bare MgO(100), surface Mg atom (bonded to 4 O, and to O of the adsorbate; level with the adsorbate-free surface's top heavy atom; one of 3 alike) beside intact adsorbed Mo(CO)6, coverage 0.71 per nm²
functional: PBEsol ΔSCF on r2SCAN+rVV10 geometries
remark: its lab check passed, but had no case like this; its calibration, in a metal, may not carry over; a bond of the surface opens
Mg 2p3/2 binding energy (referenced to the vacuum level of the adsorbate-free surface, calibrated to one measured line): 53.95 eV